{"formula": "BiInLaSe4Tl", "sg": "P2/m", "xc": "hybrid DFT (HSE06)", "computed minimum direct energy gap [eV]": 1.546}